{"compound": "CaGdAlO4 (calcium gadolinium aluminum oxide)", "space_group": "Cmcm, no. 63", "method": "r²SCAN", "maximum on-site magnetic moment [μB]": 6.85, "spontaneous magnetization [T]": 0.00, "lowest energy among non-FM spin configurations, referenced to FM [meV per magnetic atom]": -1}
{"compound": "ScIr2Al", "space_group": "Fm-3m", "method": "r²SCAN", "bulk modulus B [GPa]": 213}